Computed values

| Formula | Case | Theory | Remark | Anharmonic fundamental frequency in the independent-mode approximation [cm-1] | ν$_{anh}$(0→2) [cm-1] | Anharmonic fundamental wavenumber with deuterium substituted for hydrogen [cm-1] | Anharmonicity-corrected H/D isotopic wavenumber ratio | Anharmonic frequency shift relative to the harmonic value [%] |
|---|---|---|---|---|---|---|---|---|
| B1 magnesium oxide | H–Ga defect pair (H$_{i}$–Ga$_{Mg}$), charge 0, C3v symmetry, local vibrational mode: the highest of 2, mainly a stretch of Ga-H | r2SCAN meta-GGA | the neighbours' giving way would lower it by roughly 1% | 2250 | 4430 | 1620 | 1.389 | -3.3 |
| zinc-blende ZnTe | H–vacancy defect pair (H$_{i}$–Va$_{Zn}$), charge -1, C3v symmetry, local vibrational mode: the highest of 2, mainly a stretch of Te-H | r2SCAN meta-GGA | - | 1905 | 3697 | 1376 | 1.385 | -5.3 |